First-principles data

## BaZrO3 (barium zirconium oxide) in Pm-3m, cubic perovskite, ideal tensile test along [111], cell free to relax under zero stress in the other components
DFT (r2SCAN) results
remark: past the first instability in r2SCAN
separation of the barium–oxygen neighbours most extended by the load at 37.5% applied tensile strain: 3.706 Å
separation of the barium–oxygen neighbours most extended by the load at 40% applied tensile strain: 3.759 Å
separation of the barium–oxygen neighbours most extended by the load at 42.5% applied tensile strain: 3.813 Å
separation of the barium–oxygen neighbours most extended by the load at 45% applied tensile strain: 3.867 Å
separation of the barium–oxygen neighbours most extended by the load at 47.5% applied tensile strain: 3.922 Å
separation of the barium–oxygen neighbours most extended by the load at 50% applied tensile strain: 3.977 Å